{"formula": "orthorhombic Nb12IrSn3", "sg": "Pmmm, #47", "xc": "r2SCAN", "ρ × λ (worst axis) [×10⁻¹⁶ Ω m²]": 25.5}
{"formula": "Ni15PtZn4", "sg": "P4/mmm", "xc": "r2SCAN", "ρ × λ (worst axis) [×10⁻¹⁶ Ω m²]": 16.9, "spin polarization of the current [%]": 49}
{"formula": "NbCuGeSi", "sg": "P4/nmm", "xc": "r2SCAN", "ρ × λ (worst axis) [×10⁻¹⁶ Ω m²]": 46.0}
{"formula": "monoclinic Ta2FeSi2", "sg": "C2/m, #12", "xc": "r2SCAN", "ρ × λ (worst axis) [×10⁻¹⁶ Ω m²]": 37.6}
{"formula": "Pd3Au2In4", "sg": "C2/m", "xc": "r2SCAN", "ρ × λ (worst axis) [×10⁻¹⁶ Ω m²]": 18.4}
{"formula": "HfPd2Zn", "sg": "P4/mmm", "xc": "r2SCAN", "ρ × λ (worst axis) [×10⁻¹⁶ Ω m²]": 11.7}
{"formula": "monoclinic PdZr2Te4", "sg": "C2/m, #12", "xc": "r2SCAN+rVV10", "ρ × λ (worst axis) [×10⁻¹⁶ Ω m²]": 66.1}
{"formula": "Zr2PtZn", "sg": "P4/mmm", "xc": "r2SCAN", "ρ × λ (worst axis) [×10⁻¹⁶ Ω m²]": 11.7}
{"formula": "monoclinic LaMg3Ni", "sg": "P21/m, #11", "xc": "r2SCAN", "ρ × λ (worst axis) [×10⁻¹⁶ Ω m²]": 30.9}
{"formula": "ScIrAl", "sg": "Pnma", "xc": "r2SCAN", "ρ × λ (worst axis) [×10⁻¹⁶ Ω m²]": 38.0}
{"formula": "EuGe2-type BaSi2", "xc": "r2SCAN", "ρ × λ (worst axis) [×10⁻¹⁶ Ω m²]": 34.1}
{"formula": "orthorhombic TbPt2Si", "sg": "Pnma, #62", "xc": "r2SCAN", "ρ × λ (worst axis) [×10⁻¹⁶ Ω m²]": 35.0}
{"formula": "NiIrPt2", "sg": "R3m", "xc": "r2SCAN", "ρ × λ (worst axis) [×10⁻¹⁶ Ω m²]": 20.6}
{"formula": "tetragonal TiZn2Ga", "sg": "P4/mmm, #123", "xc": "r2SCAN", "ρ × λ (worst axis) [×10⁻¹⁶ Ω m²]": 17.2}
{"formula": "orthorhombic ordered MnAs0.25P0.75", "sg": "Pmm2, #25", "xc": "r2SCAN", "ρ × λ (worst axis) [×10⁻¹⁶ Ω m²]": 34.2}
{"formula": "orthorhombic Y12Ni5Al", "sg": "Immm, #71", "xc": "r2SCAN", "ρ × λ (worst axis) [×10⁻¹⁶ Ω m²]": 34.9}
{"formula": "hexagonal Ti3AlC2", "sg": "P63/mmc, #194", "xc": "r2SCAN", "ρ × λ (worst axis) [×10⁻¹⁶ Ω m²]": 64.5}
{"formula": "monoclinic Ti4W2Ga3C3", "sg": "C2/c, #15", "xc": "r2SCAN", "ρ × λ (worst axis) [×10⁻¹⁶ Ω m²]": 43.6}
{"formula": "triclinic Bi2FePd3O8", "sg": "P-1, #2", "xc": "r2SCAN+U", "ρ × λ (worst axis) [×10⁻¹⁶ Ω m²]": 164, "spin polarization of the current [%]": -13}
{"formula": "Ta3Mn2Rh", "sg": "P4/mmm", "xc": "r2SCAN", "ρ × λ (worst axis) [×10⁻¹⁶ Ω m²]": 35.0}
{"formula": "rhombohedral K3Pd3P2", "sg": "R-3m, #166", "xc": "r2SCAN", "ρ × λ (worst axis) [×10⁻¹⁶ Ω m²]": 39.8}
{"formula": "hexagonal Ti2AlO", "sg": "P63/mmc, #194", "xc": "r2SCAN", "ρ × λ (worst axis) [×10⁻¹⁶ Ω m²]": 34.3}
{"formula": "tetragonal YScFe4B4", "sg": "P4/mmm, #123", "xc": "r2SCAN", "ρ × λ (worst axis) [×10⁻¹⁶ Ω m²]": 78.2}
{"formula": "Sr2Cu3In", "sg": "Fmmm", "xc": "r2SCAN", "ρ × λ (worst axis) [×10⁻¹⁶ Ω m²]": 40.4}